{"compound": "amorphous form of InGaZnO4", "system": "Ga atom (bonded to 4 O; 2.98 Å from the defect) at an O vacancy (charge +2; the missing O was bonded to 1 In, 1 Ga and 1 Zn; nearest metals Ga at 2.1 Å, Zn at 2.1 Å, In at 2.5 Å, Ga at 3.0 Å and Zn at 3.4 Å)", "method": "r2SCAN meta-GGA", "remark": "not checked against measurements; a learned potential made the glass; without the cell's charged background, about 0.2 eV higher per unit of positive charge; with the core hole its sign may differ", "ΔEB(Ga 1s, initial state) with respect to the pristine-film Ga average [eV]": 0.11, "initial-state ΔBE(Ga 1s) vs. the same atom without the defect [eV]": 0.02}